Calculated properties

## amorphous SiO₂ with 4.1×10¹⁴ OH/cm², reaction O-[C6H15Si]* + MoCl5 → O-MoCl4* + [C6H15Si]Cl at a full inhibitor layer of butyl(dimethylamino)dimethylsilane (bound by SiMe2(nBu)(NMe2) + H* → SiC6H15* + C2H7N; 2.1 per nm²), A = 1.45 nm² per cell
optB88-vdW//r2SCAN+rVV10 results
remark: not checked against measurements; one patch of a glass that a learned potential made; the slab has a lower form
ΔEr for forming the adsorbed products from the non-interacting reactants: 0.53 eV

## amorphous HfO₂ with 6.7×10¹⁴ OH/cm², reaction HfCl4 → HfCl3* + Cl* at a full inhibitor layer of ethanol (bound by EtOH + OH* → C2H5O* + H2O; 5.9 per nm²), less one molecule per cell,, A = 1.19 nm² per cell
optB88-vdW//r2SCAN+rVV10 results
remark: not checked against measurements; one patch of a glass that a learned potential made
ΔEr for forming the adsorbed products from the non-interacting reactants: -0.76 eV